With r2SCAN meta-GGA, we obtain for potassium metasilicate (Cmcm) an electronic dielectric permittivity ε$_{el}$ (r2SCAN meta-GGA) of 2.38.
Calculations on rhodium(III) oxide (Fddd) with r2SCAN meta-GGA yield an electronic dielectric permittivity ε$_{el}$ (r2SCAN meta-GGA) of 12.79.
With r2SCAN meta-GGA, we obtain for magnesium zinc beryllium selenide (MgZn$_2$Be$_2$Se$_5$) (C2) an electronic dielectric permittivity ε$_{el}$ (r2SCAN meta-GGA) of 5.63.
Calculations on MgGeP2 (I-42d) with r2SCAN meta-GGA yield an electronic dielectric permittivity ε$_{el}$ (r2SCAN meta-GGA) of 8.36.
Calculations on cubic K$_2$Sn$_2$O$_3$ with r2SCAN meta-GGA yield an electronic dielectric permittivity ε$_{el}$ (r2SCAN meta-GGA) of 4.74.
Calculations on calcium copper zinc arsenide (Ca$_2$CuZn$_2$As$_3$) (P6$_3$/mmc) with r2SCAN meta-GGA yield an electronic dielectric permittivity ε$_{el}$ (r2SCAN meta-GGA) of 11.54.
With r2SCAN meta-GGA, we obtain for cesium sodium cadmium oxide (CsNaCdO$_2$) (Pnma) an electronic dielectric permittivity ε$_{el}$ (r2SCAN meta-GGA) of 3.82.
With r2SCAN meta-GGA, we obtain for potassium sodium sulfide (K$_3$NaS$_2$) (Ibam) an electronic dielectric permittivity ε$_{el}$ (r2SCAN meta-GGA) of 3.01.
Calculations on LiB3O5 (C2221) with r2SCAN meta-GGA yield an electronic dielectric permittivity ε$_{el}$ (r2SCAN meta-GGA) of 3.01.
Calculations on LiSbS$_2$ (Pnma) with r2SCAN meta-GGA yield an electronic dielectric permittivity ε$_{el}$ (r2SCAN meta-GGA) of 7.00.
Calculations on Na$_5$LaP$_8$O$_{24}$ (P422) with r2SCAN meta-GGA yield an electronic dielectric permittivity ε$_{el}$ (r2SCAN meta-GGA) of 2.51.
Calculations on GeO (R3m) with r2SCAN meta-GGA yield an electronic dielectric permittivity ε$_{el}$ (r2SCAN meta-GGA) of 6.22.
Calculations on magnesium hafnium titanium oxide (Mg$_2$HfTiO$_6$) (R3) with r2SCAN meta-GGA yield an electronic dielectric permittivity ε$_{el}$ (r2SCAN meta-GGA) of 4.06.
With r2SCAN meta-GGA, we obtain for strontium hexafluorosilicate (Fm$\bar{3}$m) an electronic dielectric permittivity ε$_{el}$ (r2SCAN meta-GGA) of 1.74.
Calculations on CaTiN2 (P4/nmm) with r2SCAN meta-GGA yield an electronic dielectric permittivity ε$_{el}$ (r2SCAN meta-GGA) of 7.35.
Calculations on Li2AlRhS4 (P2/c) with r2SCAN meta-GGA yield an electronic dielectric permittivity ε$_{el}$ (r2SCAN meta-GGA) of 7.59.
With r2SCAN meta-GGA, we obtain for lithium yttrium cadmium telluride (Li$_2$Y$_2$CdTe$_5$) (P3m1) an electronic dielectric permittivity ε$_{el}$ (r2SCAN meta-GGA) of 7.33.
Calculations on magnesium pyrosulfate (P2$_1$) with r2SCAN meta-GGA yield an electronic dielectric permittivity ε$_{el}$ (r2SCAN meta-GGA) of 2.26.
With r2SCAN meta-GGA, we obtain for BaBiO2I (Cmcm) an electronic dielectric permittivity ε$_{el}$ (r2SCAN meta-GGA) of 4.47.
With r2SCAN meta-GGA, we obtain for Pb2MgTeO6 (R3) an electronic dielectric permittivity ε$_{el}$ (r2SCAN meta-GGA) of 5.01.
With r2SCAN meta-GGA, we obtain for As$_2$TeSe$_2$ (C2) an electronic dielectric permittivity ε$_{el}$ (r2SCAN meta-GGA) of 13.77.
Calculations on indium(I) bromide (Cmcm) with r2SCAN meta-GGA yield an electronic dielectric permittivity ε$_{el}$ (r2SCAN meta-GGA) of 7.46. When it is measured, the electronic permittivity is 6.5.
Calculations on Sr$_2$Sb$_2$O$_2$S$_3$ (C2) with r2SCAN meta-GGA yield an electronic dielectric permittivity ε$_{el}$ (r2SCAN meta-GGA) of 6.89.
With r2SCAN meta-GGA, we obtain for sulvanite Cu3VS4 (P-43m) an electronic dielectric permittivity ε$_{el}$ (r2SCAN meta-GGA) of 7.00.
Calculations on Na2CuP (Cmcm) with r2SCAN meta-GGA yield an electronic dielectric permittivity ε$_{el}$ (r2SCAN meta-GGA) of 8.79.
Calculations on lutetium scandium fluoride (LuScF$_6$) (Fm$\bar{3}$m) with r2SCAN meta-GGA yield an electronic dielectric permittivity ε$_{el}$ (r2SCAN meta-GGA) of 2.02.
With r2SCAN meta-GGA, we obtain for PdSe$_6$Br$_2$ (P$\bar{1}$) an electronic dielectric permittivity ε$_{el}$ (r2SCAN meta-GGA) of 7.88.
Calculations on defect chalcopyrite zinc aluminum selenide with r2SCAN meta-GGA yield an electronic dielectric permittivity ε$_{el}$ (r2SCAN meta-GGA) of 5.63.
With r2SCAN meta-GGA, we obtain for thorium germanate (P4/nbm) an electronic dielectric permittivity ε$_{el}$ (r2SCAN meta-GGA) of 4.17.
With r2SCAN meta-GGA, we obtain for GaTaO4 (P21) an electronic dielectric permittivity ε$_{el}$ (r2SCAN meta-GGA) of 5.02.
With r2SCAN meta-GGA, we obtain for calcium carbide (Ca$_2$C$_3$) (C2/m) an electronic dielectric permittivity ε$_{el}$ (r2SCAN meta-GGA) of 6.95.
Calculations on B$_3$AsS$_2$ (R3m) with r2SCAN meta-GGA yield an electronic dielectric permittivity ε$_{el}$ (r2SCAN meta-GGA) of 6.58.